Computed values

Q: What does PBEsol give for B₄PBiSb₂ (R3m)?
A: The C33 is 261.4 GPa, the C44 is 77.00 GPa, the Poisson's ratio from the Hill-averaged bulk and shear moduli is 0.190, the isotropic aggregate VP is 5.816 km s⁻¹, the isotropic aggregate VS is 3.596 km s⁻¹ and the elastic-constant Debye temperature TD is 461.1 K.

Task: estimate the PBEsol result for MgAl₂GeN₄ (I4̄2m).
Answer: C33 234.2 GPa, C44 154.9 GPa, Poisson's ratio from the Hill-averaged bulk and shear moduli 0.268, isotropic aggregate VP 8.979 km s⁻¹, isotropic aggregate VS 5.056 km s⁻¹ and elastic-constant Debye temperature TD 750.6 K

Q: What does PBEsol give for HgCd₄S₂Se₃ (R3m)?
A: The C33 is 87.05 GPa, the C44 is 13.54 GPa, the Poisson's ratio from the Hill-averaged bulk and shear moduli is 0.368, the isotropic aggregate VP is 3.600 km s⁻¹, the isotropic aggregate VS is 1.645 km s⁻¹ and the elastic-constant Debye temperature TD is 184.4 K.

Task: estimate the PBEsol result for LiNa₂BiCl₆ (lithium sodium bismuth chloride) (R3).
Answer: C33 32.65 GPa, C44 8.82 GPa, Poisson's ratio from the Hill-averaged bulk and shear moduli 0.341, isotropic aggregate VP 3.313 km s⁻¹, isotropic aggregate VS 1.629 km s⁻¹ and elastic-constant Debye temperature TD 186.7 K

Q: What does PBEsol give for Ti₆In₂C (titanium indium carbide) (P4/mmm)?
A: The C33 is 180.6 GPa, the C44 is 86.87 GPa, the Poisson's ratio from the Hill-averaged bulk and shear moduli is 0.264, the isotropic aggregate VP is 6.199 km s⁻¹, the isotropic aggregate VS is 3.511 km s⁻¹ and the elastic-constant Debye temperature TD is 461.9 K.

Q: What does HSE06 give for YPt3P (P4mm)?
A: The C33 is 329.7 GPa, the C44 is 71.08 GPa, the Poisson's ratio from the Hill-averaged bulk and shear moduli is 0.312, the isotropic aggregate VP is 4.606 km s⁻¹, the isotropic aggregate VS is 2.406 km s⁻¹ and the elastic-constant Debye temperature TD is 310.3 K.

Task: estimate the rVV10 result for Ti2NbTe2 (I4/mmm).
Answer: C33 59.44 GPa, C44 14.56 GPa and Poisson's ratio from the Hill-averaged bulk and shear moduli 0.266

Q: What does PBEsol give for YWB₄ (yttrium tungsten boride) (P6/mmm)?
A: The C33 is 421.1 GPa, the C44 is 226.0 GPa, the polarization-averaged intraband plasma energy is 6.073 eV, the intraband plasma frequency ωp (E ∥ ab) is 6.538 eV, the c-axis Drude plasma frequency is 5.016 eV and the mean ρ0 × λ over crystal directions is 10.09 10⁻¹⁶ Ω m².

Q: What does PBEsol give for Zr₆IrPd intermetallic (I4/mmm)?
A: The C33 is 152.0 GPa, the C44 is 73.62 GPa, the Poisson's ratio from the Hill-averaged bulk and shear moduli is 0.320, the isotropic aggregate VP is 4.722 km s⁻¹, the isotropic aggregate VS is 2.429 km s⁻¹ and the elastic-constant Debye temperature TD is 299.4 K.

Task: estimate the vdW-DF3-opt1 result for SrAg₂Se₂ (strontium silver selenide) (P3̄m1).
Answer: C33 88.17 GPa, C44 12.55 GPa, Poisson's ratio from the Hill-averaged bulk and shear moduli 0.356, isotropic aggregate VP 3.572 km s⁻¹, isotropic aggregate VS 1.689 km s⁻¹ and elastic-constant Debye temperature TD 196.9 K

Task: estimate the HSE06 result for MgCdSSe (P4/mmm).
Answer: C33 129.2 GPa, C44 39.85 GPa, Poisson's ratio from the Hill-averaged bulk and shear moduli 0.267, isotropic aggregate VP 5.067 km s⁻¹, isotropic aggregate VS 2.856 km s⁻¹ and elastic-constant Debye temperature TD 345.3 K

Task: estimate the PBEsol result for HgCu intermetallic (P6̄m2).
Answer: C33 175.6 GPa, C44 52.11 GPa, Poisson's ratio from the Hill-averaged bulk and shear moduli 0.380, isotropic aggregate VP 3.236 km s⁻¹, isotropic aggregate VS 1.423 km s⁻¹ and elastic-constant Debye temperature TD 188.1 K

Q: What does r²SCAN give for Ti2TaN3 (I4/mmm)?
A: The C33 is 660.7 GPa, the C44 is 143.8 GPa, the Poisson's ratio from the Hill-averaged bulk and shear moduli is 0.256, the isotropic aggregate VP is 7.906 km s⁻¹, the isotropic aggregate VS is 4.528 km s⁻¹ and the elastic-constant Debye temperature TD is 695.9 K.

Q: What does PBEsol give for Ti4InAl (P-6m2)?
A: The C33 is 227.4 GPa, the C44 is 59.60 GPa, the polarization-averaged intraband plasma energy is 2.659 eV, the intraband plasma frequency ωp (E ∥ ab) is 2.334 eV, the c-axis Drude plasma frequency is 3.213 eV and the mean ρ0 × λ over crystal directions is 13.75 10⁻¹⁶ Ω m².

Q: What does PBEsol give for NaZnBi intermetallic (P6₃mc)?
A: The C33 is 58.30 GPa, the C44 is 26.63 GPa, the Poisson's ratio from the Hill-averaged bulk and shear moduli is 0.248, the isotropic aggregate VP is 3.198 km s⁻¹, the isotropic aggregate VS is 1.851 km s⁻¹ and the elastic-constant Debye temperature TD is 212.0 K.

Q: What does PBEsol give for CSi9 (R3m)?
A: The C33 is 230.0 GPa, the C44 is 56.61 GPa, the Poisson's ratio from the Hill-averaged bulk and shear moduli is 0.255, the Vickers hardness (empirical model) is 8.787 GPa, the isotropic aggregate VP is 8.522 km s⁻¹ and the isotropic aggregate VS is 4.890 km s⁻¹.